Calculated properties

According to PBE0, In₆PSb₃As₂ [C2, No. 5] has a V/N of 31.0 Å³ per atom.
According to PBEsol, Nb₇Cr [Cmmm, No. 65] has a V/N of 16.7 Å³ per atom.